According to r²SCAN molecular dynamics, the recoil ejection of GaF from the surface of GaN(10-10), with one F on each top Ga and one H on each top N (kick along the outward normal to the group GaF as a whole, which has 3 Ga-N bonds to the surface and whose Ga lies 1.60 Å below the highest atom, 0.99 nm² cell at 0 K, one trajectory after a recoil of 11.17 eV) has a magnetization integrated over the atomic spheres of the GaF at 155.8 fs of 0.01 μB.